DFT results

[PBEsol + Boltzmann transport with electron-phonon scattering] LiRuGa2 (space group Fm-3m) (remark: the same calculation in r2SCAN missed its lab check on Hall coefficients for a constant mean free path): ordinary R_H at 295 K (low-field limit, negative if electron-like) = 0.367 ×10⁻¹⁰ m³/C, μ_Hall (T = 295 K, e-ph scattering only) = 2.0 cm²/Vs
[PBEsol + Boltzmann transport with a constant relaxation time] Cu5K2Te5 (space group No. 63), relaxed using the r2SCAN functional, a the shortest axis and c the longest (remark: the same calculation in r2SCAN missed its lab check on Hall coefficients for a constant mean free path; without dispersion, so weakly bound layers or chains may lie too far apart; a component's sign depends on the scattering that is assumed; may not be converged; so anisotropic that a polycrystal's value can lie far from the mean; numerically unsure, as it hardly conducts in one direction): ordinary R_H at 295 K (H ∥ a, low-field limit, negative if electron-like) = -182 ×10⁻¹⁰ m³/C, ordinary Hall coefficient R_0 at 295 K in a weak field parallel to b (negative for electron-like carriers) = 13.0 ×10⁻¹⁰ m³/C, initial slope dρ_H/dB of the ordinary Hall resistivity at 295 K for B ∥ c (negative if electron-like) = -4.47 ×10⁻¹⁰ m³/C, directionally averaged low-field Hall coefficient R_0 at T = 295 K = -57.9 ×10⁻¹⁰ m³/C
[HSE06 + Boltzmann transport with a constant relaxation time] Nb6Sn6Y (space group No. 191), relaxed using the r2SCAN functional (remark: the same calculation in r2SCAN missed its lab check on Hall coefficients for a constant mean free path): ordinary R_H at 295 K (H ∥ a, low-field limit, negative if electron-like) = 10.2 ×10⁻¹⁰ m³/C, initial slope dρ_H/dB of the ordinary Hall resistivity at 295 K for B ∥ c (negative if electron-like) = 18.3 ×10⁻¹⁰ m³/C, directionally averaged low-field Hall coefficient R_0 at T = 295 K = 12.9 ×10⁻¹⁰ m³/C
[PBEsol + Boltzmann transport with a constant mean free path] BaSi2Zn2 (space group No. 139), relaxed using the r2SCAN functional (remark: the same calculation in r2SCAN missed its lab check; a component's sign depends on the scattering that is assumed): ordinary R_H at 295 K (H ∥ a, low-field limit, negative if electron-like) = 8.12 ×10⁻¹⁰ m³/C, initial slope dρ_H/dB of the ordinary Hall resistivity at 295 K for B ∥ c (negative if electron-like) = 1.46 ×10⁻¹⁰ m³/C, directionally averaged low-field Hall coefficient R_0 at T = 295 K = 5.90 ×10⁻¹⁰ m³/C
[r2SCAN + Boltzmann transport with a constant relaxation time] Td-Te2W, relaxed using the r2SCAN functional, a the shortest axis and c the longest (remark: this method missed its lab check on Hall coefficients for a constant mean free path; without dispersion, so weakly bound layers or chains may lie too far apart; its Fermi surface is small, so slight doping could change this greatly; so anisotropic that a polycrystal's value can lie far from the mean): ordinary R_H at 295 K (H ∥ a, low-field limit, negative if electron-like) = -175 ×10⁻¹⁰ m³/C, ordinary Hall coefficient R_0 at 295 K in a weak field parallel to b (negative for electron-like carriers) = -202 ×10⁻¹⁰ m³/C, initial slope dρ_H/dB of the ordinary Hall resistivity at 295 K for B ∥ c (negative if electron-like) = -170 ×10⁻¹⁰ m³/C, directionally averaged low-field Hall coefficient R_0 at T = 295 K = -182 ×10⁻¹⁰ m³/C
[HSE06 + Boltzmann transport with a constant mean free path] NbRh (space group No. 123), relaxed using the r2SCAN functional (remark: the same calculation in r2SCAN missed its lab check; the lattice has imaginary phonons at 295 K in one or more functionals): ordinary R_H at 295 K (H ∥ a, low-field limit, negative if electron-like) = 0.873 ×10⁻¹⁰ m³/C, initial slope dρ_H/dB of the ordinary Hall resistivity at 295 K for B ∥ c (negative if electron-like) = 0.522 ×10⁻¹⁰ m³/C, directionally averaged low-field Hall coefficient R_0 at T = 295 K = 0.756 ×10⁻¹⁰ m³/C
[r2SCAN + Boltzmann transport with a constant mean free path] LiPd2Tl (space group No. 139), relaxed using the r2SCAN functional (remark: this method missed its lab check; the mean Hall coefficient's sign depends on the scattering that is assumed; the bands' parts of the mean Hall coefficient nearly cancel, so unequal scattering could change even its sign; so anisotropic that a polycrystal's value can lie far from the mean): ordinary R_H at 295 K (H ∥ a, low-field limit, negative if electron-like) = -0.873 ×10⁻¹⁰ m³/C, initial slope dρ_H/dB of the ordinary Hall resistivity at 295 K for B ∥ c (negative if electron-like) = 1.81 ×10⁻¹⁰ m³/C, directionally averaged low-field Hall coefficient R_0 at T = 295 K = 0.022 ×10⁻¹⁰ m³/C
[PBEsol + Boltzmann transport with a constant relaxation time] Y3Ir (space group Pnma), r2SCAN structure, axes c < a < b (remark: the same calculation in r2SCAN missed its lab check on Hall coefficients for a constant mean free path; a component's sign depends on the scattering that is assumed): ordinary R_H at 295 K (H ∥ a, low-field limit, negative if electron-like) = 20.9 ×10⁻¹⁰ m³/C, ordinary Hall coefficient R_0 at 295 K in a weak field parallel to b (negative for electron-like carriers) = 2.09 ×10⁻¹⁰ m³/C, initial slope dρ_H/dB of the ordinary Hall resistivity at 295 K for B ∥ c (negative if electron-like) = 13.0 ×10⁻¹⁰ m³/C, directionally averaged low-field Hall coefficient R_0 at T = 295 K = 12.0 ×10⁻¹⁰ m³/C
[r2SCAN with spin–orbit coupling + Boltzmann transport with a constant relaxation time] AgAlLi2 (space group No. 216), relaxed using the r2SCAN functional (remark: the same calculation in r2SCAN missed its lab check on Hall coefficients for a constant mean free path): ordinary R_H at 295 K (low-field limit, negative if electron-like) = 0.737 ×10⁻¹⁰ m³/C
[PBEsol + Boltzmann transport with a constant mean free path] BGe3Nb5 (space group No. 193), relaxed using the r2SCAN functional (remark: the same calculation in r2SCAN missed its lab check; a component's sign depends on the scattering that is assumed): ordinary R_H at 295 K (H ∥ a, low-field limit, negative if electron-like) = -1.35 ×10⁻¹⁰ m³/C, initial slope dρ_H/dB of the ordinary Hall resistivity at 295 K for B ∥ c (negative if electron-like) = 1.81 ×10⁻¹⁰ m³/C, directionally averaged low-field Hall coefficient R_0 at T = 295 K = -0.299 ×10⁻¹⁰ m³/C
[HSE06 + Boltzmann transport with a constant mean free path] Al2Fe3Si4 (space group No. 63), r2SCAN cell and atomic positions, with b > c > a (remark: the same calculation in r2SCAN missed its lab check; so anisotropic that a polycrystal's value can lie far from the mean; numerically unsure, as it hardly conducts in one direction): ordinary R_H at 295 K (H ∥ a, low-field limit, negative if electron-like) = 69.8 ×10⁻¹⁰ m³/C, ordinary Hall coefficient R_0 at 295 K in a weak field parallel to b (negative for electron-like carriers) = 5.03 ×10⁻¹⁰ m³/C, initial slope dρ_H/dB of the ordinary Hall resistivity at 295 K for B ∥ c (negative if electron-like) = 6.32 ×10⁻¹⁰ m³/C, directionally averaged low-field Hall coefficient R_0 at T = 295 K = 27.0 ×10⁻¹⁰ m³/C
[PBEsol + Boltzmann transport with a constant relaxation time] Heusler AlCu2Zr (space group No. 225), relaxed using the r2SCAN functional (remark: the same calculation in r2SCAN missed its lab check on Hall coefficients for a constant mean free path): ordinary R_H at 295 K (low-field limit, negative if electron-like) = -2.27 ×10⁻¹⁰ m³/C